Relaxed structures from a DFT study of an SnS-type monolayer of GeSe; at +4% strain along the zigzag axis with the other axis held

They can include metastable forms, forms that only their symmetry keeps from distorting, and reference structures, such as a clean host or a free molecule. Many lattices were held, and may come from another functional.

A free-standing sheet (2 Ge and 2 Se atoms), relaxed in r2SCAN+rVV10:
4
Lattice="4.6158 0 0 0 3.9232 0 0 0 17" pbc="T T F"
Se 1.381 0 6.918
Ge 2.723 1.962 8
Ge 0.005 0 9
Se 1.346 1.962 10.082

A free-standing sheet (2 Ge and 2 Se atoms), relaxed in r2SCAN:
4
Lattice="4.7529 0 0 0 3.9031 0 0 0 17" pbc="T T F"
Se 1.435 0 6.924
Ge 2.782 1.952 8.01
Ge 0.027 0 8.99
Se 1.373 1.952 10.076

A free-standing sheet (2 Ge and 2 Se atoms), relaxed in PBEsol:
4
Lattice="4.0706 0 0 0 4.101 0 0 0 17" pbc="T T F"
Se 1.17 0 6.881
Ge 2.446 2.051 7.926
Ge 4.03 0 9.074
Se 1.236 2.051 10.119

A free-standing sheet (2 Ge and 2 Se atoms), relaxed in LDA:
4
Lattice="4.0258 0 0 0 4.0691 0 0 0 17" pbc="T T F"
Se 1.147 0 6.896
Ge 2.43 2.035 7.916
Ge 3.975 0 9.084
Se 1.232 2.035 10.104
